Computed values

With r2SCAN-L, we obtain for the tantalum germanide TaGe$_{2}$ [No. 62] a reflectance at 589 nm of 41.97 %, a refractive index at 589 nm of 4.025, an extinction coefficient at 589 nm of 1.579, a refractive index at 193 nm of 1.635 and an extinction coefficient at 193 nm of 3.295. With DFT-PBEsol, we obtain for δ′-Ti$_{2}$N a reflectance at 589 nm of 54.82 %, a refractive index at 589 nm of 3.188, an extinction coefficient at 589 nm of 3.269, a refractive index at 193 nm of 1.732 and an extinction coefficient at 193 nm of 1.917. Calculations on the calcium vanadium oxide Ca$_{2}$VO$_{4}$ [No. 122] (non-spin-polarized) with DFT-PBEsol yield a reflectance at 589 nm of 10.68 %, a refractive index at 589 nm of 1.969, an extinction coefficient at 589 nm of 0.053, a refractive index at 193 nm of 2.075 and an extinction coefficient at 193 nm of 1.095. Calculations on Sn$_{2}$MoS$_{2}$Se$_{4}$ [No. 156] (under 6 GPa) with r2SCAN+rVV10 yield a reflectance at 589 nm of 30.64 %, a refractive index at 589 nm of 3.312, an extinction coefficient at 589 nm of 0.712, a refractive index at 193 nm of 2.114 and an extinction coefficient at 193 nm of 2.411. With DFT-PBEsol, we obtain for WMo$_{2}$ intermetallic [No. 2] (under 15 GPa) a reflectance at 589 nm of 58.48 %, a refractive index at 589 nm of 4.221, an extinction coefficient at 589 nm of 3.661, a refractive index at 193 nm of 1.172 and an extinction coefficient at 193 nm of 3.507. Calculations on Ni$_{2}$Pd$_{2}$TiZr$_{2}$As$_{4}$ [No. 6] with mTASK yield a reflectance at 589 nm of 51.93 %, a refractive index at 589 nm of 3.613, an extinction coefficient at 589 nm of 2.964, a refractive index at 193 nm of 1.909 and an extinction coefficient at 193 nm of 1.932. Calculations on ScB$_{3}$N$_{4}$ [No. 38] (Ima2 ordering) with DFT-r2SCAN yield a reflectance at 589 nm of 19.13 %, a refractive index at 589 nm of 2.552, an extinction coefficient at 589 nm of 0.078 and a refractive index at 193 nm of 2.421. With HSE06+BSE, we obtain for SiC [No. 156] (shear strain of +1.5% between the [11$\bar{2}$0] and [0001] directions) a reflectance at 589 nm of 21.62 % and a refractive index at 589 nm of 2.738. In experiments on unstrained SiC (phase not stated), the refractive index is 2.65 (powder). Calculations on Hf$_{3}$Pb intermetallic [No. 221] with AM05 yield a reflectance at 589 nm of 48.61 %, a refractive index at 589 nm of 3.168, an extinction coefficient at 589 nm of 2.700, a refractive index at 193 nm of 1.405 and an extinction coefficient at 193 nm of 2.754. With DFT-r2SCAN, we obtain for Cu4Al [P213] (+3% biaxial strain in the (001) plane, other dimensions held) a reflectance at 589 nm of 67.42 %, a refractive index at 589 nm of 2.427, an extinction coefficient at 589 nm of 4.249, a refractive index at 193 nm of 1.080 and an extinction coefficient at 193 nm of 1.748. With DFT-PBEsol, we obtain for SnCd$_{3}$S$_{3}$Se [No. 123] (lattice fixed to that of Cd$_{3}$ZnS$_{3}$Se) a reflectance at 589 nm of 46.09 %, a refractive index at 589 nm of 3.393, an extinction coefficient at 589 nm of 2.424, a refractive index at 193 nm of 1.299 and an extinction coefficient at 193 nm of 2.033. With DFT-r2SCAN, we obtain for SbNiF$_{6}$ [No. 148] (remark: doubtful: two programs disagree under PBEsol) a reflectance at 589 nm of 23.02 %. With DFT-PBEsol, we obtain for AlTa$_{4}$W$_{5}$ intermetallic [No. 123] a reflectance at 589 nm of 58.99 %, a refractive index at 589 nm of 2.945, an extinction coefficient at 589 nm of 3.628, a refractive index at 193 nm of 1.529 and an extinction coefficient at 193 nm of 3.177. Calculations on Ba2CdSeO6 [Fm-3m] with GW (G₀W₀@r2SCAN) yield a reflectance at 589 nm of 14.16 %, a refractive index at 589 nm of 2.207, an extinction coefficient at 589 nm of 0.018, a refractive index at 193 nm of 2.252 and an extinction coefficient at 193 nm of 0.249. Calculations on tetragonal WO$_{3}$ [No. 130] (under uniaxial strain of +1.5% in the [001] direction, other dimensions fixed) with DFT-PBEsol (remark: doubtful) yield a reflectance at 589 nm of 28.41 % and an extinction coefficient at 589 nm of 0.809. Calculations on Ti2NbMoS8 [Pmm2] with r2SCAN+rVV10 yield a reflectance at 589 nm of 31.05 %, a refractive index at 589 nm of 3.363, a refractive index at 193 nm of 1.495 and an extinction coefficient at 193 nm of 2.200. Calculations on TiNb2MoO6 [R3] with DFT-PBEsol yield a reflectance at 589 nm of 45.12 %, a refractive index at 589 nm of 2.909, an extinction coefficient at 589 nm of 2.434, a refractive index at 193 nm of 2.042 and an extinction coefficient at 193 nm of 0.946. With DD-r2SCANH, we obtain for SiCl$_{4}$ [No. 217] (under 1.5 GPa) (remark: doubtful: the result may owe much to the strain of another method's geometry) a reflectance at 589 nm of 4.911 %, a refractive index at 589 nm of 1.569 and a refractive index at 193 nm of 1.677. Calculations on the lanthanum nickel copper silicide La$_{2}$Ni$_{4}$CuSi$_{3}$ [No. 115] (-1.5% equibiaxial strain in (110)) with DFT-r2SCAN yield a reflectance at 589 nm of 52.30 %, a refractive index at 589 nm of 2.661, an extinction coefficient at 589 nm of 2.985, a refractive index at 193 nm of 1.607 and an extinction coefficient at 193 nm of 1.953. Calculations on Mg4ZrAg5 [P4/mmm] with LAK yield a reflectance at 589 nm of 55.65 %, a refractive index at 589 nm of 2.382, an extinction coefficient at 589 nm of 3.169, a refractive index at 193 nm of 0.847 and an extinction coefficient at 193 nm of 1.476. Calculations on Al$_{2}$In$_{4}$NAs$_{5}$ [No. 156] (under 4.5 GPa) with DFT-PBEsol yield a reflectance at 589 nm of 33.84 %, a refractive index at 589 nm of 3.731, an extinction coefficient at 589 nm of 0.421, a refractive index at 193 nm of 1.289 and an extinction coefficient at 193 nm of 2.422. With DFT-r2SCAN, we obtain for CoTi$_{3}$Cu$_{4}$ intermetallic [No. 99] (shear strain of +3.6% between the [110] and [001] directions) a reflectance at 589 nm of 61.36 %, a refractive index at 589 nm of 2.670, an extinction coefficient at 589 nm of 3.764, a refractive index at 193 nm of 1.029 and an extinction coefficient at 193 nm of 1.934. With DFT-r2SCAN, we obtain for the yttrium tungsten arsenide YWAs$_{3}$ [No. 11] (-1.5% equibiaxial strain in (001)) a reflectance at 589 nm of 38.48 %, a refractive index at 589 nm of 2.698, an extinction coefficient at 589 nm of 1.967, a refractive index at 193 nm of 1.558 and an extinction coefficient at 193 nm of 1.639. Calculations on Sr2LuInTe4 [P2/m] (at 1 GPa) with DFT-PBEsol yield a reflectance at 589 nm of 34.19 %, a refractive index at 589 nm of 3.590, an extinction coefficient at 589 nm of 0.869, a refractive index at 193 nm of 1.079 and an extinction coefficient at 193 nm of 2.094.